Simulation summary

- titanium mononitride (TiN) (Fm-3m, no. 225), open ledge along [11-2] on the (111) surface terminated by the N layer, unreconstructed one-layer steps separated by 8.9 Å terraces on vicinal (243), minimum-energy edge termination in PBEsol with chemical potentials halfway between their limits, edge atom with fewest neighbors is N with 3, 1 fewer N per repeat length than bulk and terraces account for: RPBE on rescaled PBEsol geometries (remark: such dipoles came out smaller than the few measured ones) step-edge dipole p_step per unit cell along the step (positive if the work function drops) 2.517 D
- NiSi2, open step along [11-2] on the (111) surface, fluorite structure, unreconstructed, terrace ending in a whole Si-Ni-Si layer, one layer high, from the vicinal (375) surface with terraces 9.5 Å wide, second lowest-energy edge termination in PBEsol at midway chemical potentials, whose least coordinated atom is Si with 5 neighbours, stoichiometric: RPBE on rescaled PBEsol geometries (remark: such dipoles came out smaller than the few measured ones) step-edge dipole p_step per unit cell along the step (positive if the work function drops) -0.345 D
- iridium (Ir) (Fm-3m, no. 225), step running along the [1-12] direction on the (110) facet, no reconstruction, monolayer-high, from the (5 3 -1) vicinal surface with 4.4 Å wide terraces: PBEsol (remark: rough, as it depends on the slab's thickness; such dipoles came out smaller than the few measured ones) step-edge dipole p_step per unit cell along the step (positive if the work function drops) -0.052 D
- nickel (Ni) (Fm-3m, no. 225), step running along the [011] direction on the (100) facet, no reconstruction, monolayer-high, from the (3 -1 1) vicinal surface with 3.7 Å wide terraces: r2SCAN+rVV10 on rescaled PBEsol geometries (remark: such dipoles came out smaller than the few measured ones) step-edge dipole p_step per unit cell along the step (positive if the work function drops) 0.122 D
- platinum (Pt) (Fm-3m, no. 225), [11-2]-oriented open step edge on the (111) face, no reconstruction, monolayer-high, from the (465) vicinal surface with 13.8 Å wide terraces: PBEsol (remark: such dipoles came out smaller than the few measured ones) step-edge dipole p_step per unit cell along the step (positive if the work function drops) 0.213 D
- metallic rhodium (Rh) (Fm-3m, no. 225), step running along the [1-10] direction on the (110) facet, no reconstruction, monolayer-high, from the (7 7 -1) vicinal surface with 13.2 Å wide terraces: RPBE on rescaled PBEsol geometries (remark: rough, as it depends on the slab's thickness; such dipoles came out smaller than the few measured ones) step-edge dipole p_step per unit cell along the step (positive if the work function drops) -0.069 D